[DFT-LDA] NbRu2In in Fm-3m: volume per atom = 15.5 Å3/atom